Calculated properties

Q: What does HSE06 give for missing oxygen atom in amorphous Ga-Zn oxide with an Ga-to-Zn atomic ratio of 5:1 (sample of 32 electron-trapping sites, Fermi energy at the conduction band edge) (remark: a learned potential made the glass; not checked against measurements)?
A: The share of sites whose stable charge is +2 is 12 %.

Q: What does DD-PBE0 give for oxygen vacancy in 1:1:1 amorphous In-Sn-Zn oxide (In:Sn:Zn cation ratio) (sample of 23 electron-trapping sites, Fermi energy at the conduction band edge) (remark: a learned potential made the glass; not checked against measurements)?
A: The share of sites whose stable charge is +2 is 70 % and the share of sites whose stable charge is 0 is 30 %.